DFT results

formula  symmetry  case  method  remark  result
monoclinic HfO2  P21/c  (110) surface, 3.6 Å film  TM  doubtful: it includes the strain energy of another functional's geometry  E_surf 1.38 J/m²
PdSi3Sr  I4mm  -  r²SCAN+SOC  doubtful: it includes the strain energy of another functional's geometry  E_f -0.53 eV atom⁻¹
Cu4Ga2MnTi  P4/mmm  Hf incorporated on the Ti sublattice, site fraction 1/4  PBEsol+DMFT  -  maximum long-time d-shell magnetic moment in the paramagnetic phase 3.523 μ_B; highest instantaneous on-site magnetic moment of the d electrons 3.659 μ_B
Ru7Ta6  R-3m  (10-11) slab, 8.7 Å thin film  hybrid DFT (HSE06)  -  vacuum work function 4.08 eV
Cu2SnTe3  Cm  I substituting for Te (next to 3 Cu and 1 Sn), 1 in 15  PET-OMat-S (machine-learned potential)  -  substitutional energy 0.10 eV
Ni2ScTi  P4/mmm  (110) slab, 8.5 Å thin film  BEEF-vdW  -  D(E) averaged from about 0.2 eV below to about 0.2 eV above EF 0.916 states/eV per atom
Ba2Cl2PTl  P-6m2  neutral Tl antisite on the Ba site, 24-atom simulation cell, with respect to the elemental phases  DFT (LDA)  doubtful: it includes the strain energy of another functional's geometry  defect formation energy 1.95 eV
ordered Ba0.75Sr0.25  Cmcm  -  DFT-PBEsol  -  D(E) averaged from about 0.4 eV below to about 0.4 eV above EF 1.411 states/eV per atom
Ba2S3Sr  Immm  (001) slab, 13.2 Å thin film  HSEsol+SOC  doubtful: it includes the strain energy of another functional's geometry  E_surf 0.71 J/m²
BrCaI2K  P21/m  (010) slab, 4.6 Å thin film  hybrid DFT (HSE06)  -  calculated Eg^dir 5.215 eV
Mg2Zn4S5Se  Cm  neutral S vacancy (site 5 of 5), 36-atom cell  DFT-PBEsol  -  calculated widest DOS gap near the Fermi level EF 2.209 eV; calculated energy of the lowest unoccupied state relative to the highest occupied state 2.209 eV
Co2Ge2La2N  C2/m  -  DFT (r2SCAN)  -  E_f -0.74 eV atom⁻¹
PtAgO2  P2/m  Hg substituting for Ag (site 2 of 2), 1 in 6  PET-OMat-S (machine-learned potential)  -  substitutional energy 0.34 eV
InGaNb2O8  P2  -  DFT-PBEsol  doubtful: two programs disagree under PBEsol  hole effective mass (harmonic mean over directions) 1.857 m_e
ordered GaP0.5As0.5  R-3m  (0001) slab, 13.0 Å thin film  DFT (LDA)  -  vacuum work function 4.21 eV
CdPbSn2Te4  Cmmm  -  DFT-PBEsol  -  G_VRH 22.31 GPa; polycrystalline Young's modulus (Hill) 58.14 GPa; ΔH_mix relative to Pb3CdTe4 (Cmmm) and Sn3CdTe4 (Cmmm) -4.594 meV/atom; Poisson's ratio (Voigt–Reuss–Hill average) 0.303; longitudinal sound velocity vl (polycrystalline) 3.284 km/s; aggregate shear-wave velocity VS 1.747 km/s
C6CaMg3  Pm  -  TASK  -  hole effective mass (harmonic mean over directions) 1.532 m_e
Co2NiTe6  P-31m  sheet, 1 layer  hybrid DFT (HSE06)  -  calculated bandgap energy 0.00 eV
CuRh3Ti2  P-3m1  neutral Rh monovacancy (next to 3 Cu, 6 Rh and 5 Ti), periodic cell with 36 atoms  HISS  -  D(E) averaged from about 0.4 eV below to about 0.4 eV above EF 0.248 states/eV per atom
As4BaCd2Cs4Sr  I-42m  -  PBEsol+D3  -  atomic volume 34.6 A^3/atom
Mg3Ga  Cmcm  -  DFT-PBEsol  -  D(E) averaged from about 0.4 eV below to about 0.4 eV above EF 0.329 states/eV per atom
BiO4Ru  P21/c  -  DFT (r2SCAN)  -  D(E) averaged from about 0.4 eV below to about 0.4 eV above EF 0.593 states/eV per atom
Ag2GeTe3  Cmc21  -  DFT-PBEsol  -  frequency of the lowest Γ-point optical mode (negative values denote imaginary frequencies) 20.53 cm-1
La4Co2PdAuC2  I4/mmm  -  DFT (r2SCAN)  -  compression modulus 101 GPa